When the (010) surface of Cu2MgSiSe4 (Pmn21) is calculated with the study of adsorption in HSE06+D4 (starting from r²SCAN's structures), the adsorption energy of H by HSE06+D4 is 1.48 eV. We ran G0W0 with spin-orbit coupling on hexagonal Ba3BO3P (P63/mmc) and found that its calculated band gap is 2.90 eV.